Computed values

At the r²SCAN level, orthorhombic Hf-Mn-Pt compound Hf6MnPt2 (Amm2) shows a mean atomic volume of 19 Å³ per atom.
According to r2SCAN+U+rVV10, monoclinic potassium thallium nickel bromide (KTl2NiBr6) (P2_1/c) has a mean atomic volume of 30 Å³ per atom.